DFT results

CaNi₂O₄ in P2/c was studied in r2SCAN+U, where its electron effective mass along the b axis equals 1.7 m_0, its conduction-band effective mass at 16° from the c axis equals 1.7 m_0 and its electron eff. mass (16° off the (100) normal) equals 7.5 m_0.
Within r2SCAN, C14 Laves phase EuMg₂ is found to have a volume-specific absorption cross-section σ_abs/V of a small sphere in H₂O (400–700 nm) of 29 μm²/μm³ and a volume-specific absorption cross-section σ_abs/V of a small sphere in H₂O (700–1350 nm) of 4.3 μm²/μm³.
La2PtAl in Amm2 was studied in r2SCAN, where its elastic constant C11 equals 87.3 GPa, its elastic constant C12 equals 44.5 GPa, its elastic constant C13 equals 54.9 GPa, its elastic constant C22 equals 77.0 GPa, its elastic constant C23 equals 56.8 GPa and its elastic constant C33 equals 103 GPa.
YAgSi₂ in Cmcm was studied in r2SCAN, where its ρλ along the worst axis equals 26.5 ×10⁻¹⁶ Ω m².